{"compound": "tetragonal Ti5PtZn2", "space_group": "I4/mmm, No. 139", "system": "(100) surface, film 9.5 angstroms in thickness", "method": "PBEsol", "density of states within about 0.2 eV of the Fermi energy [states/eV per atom]": 1.379}
{"compound": "rhombohedral Sc4RhNi2", "space_group": "R-3m, No. 166", "method": "HSE06", "density of states within about 0.2 eV of the Fermi energy [states/eV per atom]": 0.382}